r2SCAN+rVV10 + transition-state theory with a kT/h prefactor run on near-interface O_3≡Si• defect in the nitrided SiO2/Si-strained Si0.75Ge0.25(110) stack, 6.1 Å into the amorphous SiO2 from interface 1, total charge 0, reaction: Si• + HF → Si-F + H (remark: one path at one site in one model; the released atom ends up bonded, not free; not checked against measurements) finished: log10(k_rev/s⁻¹) with zero-point energy correction at 125 °C = -18.9, log10(k_rev/s⁻¹) with zero-point energy correction at 400 °C = -5.7
r2SCAN + transition-state theory with a kT/h prefactor run on an O dangling bond (backed by one Si) near the interface of SiO2 on Si(001) (model 3), 5.3 Å into the amorphous SiO2 from interface 1, total charge 0, reaction: O-H + H′2 → O-H′ + HH′ (remark: one path at one site in one model; the products have a lower arrangement; the same calculation in HSE06 missed its lab check) finished: log10(k_rev/s⁻¹) with zero-point energy correction at 125 °C = -22.4, log10(k_rev/s⁻¹) with zero-point energy correction at 400 °C = -7.7